DFT results

According to DFT-r2SCAN, TiV6Mo5 (Cmmm, No. 65) has a Ti 3d contribution to N(EF) in states per eV per Ti atom of 1.07, a V 3d contribution to N(EF) in states per eV per V atom of 0.88 and a Mo 4d contribution to N(EF) in states per eV per Mo atom of 0.50.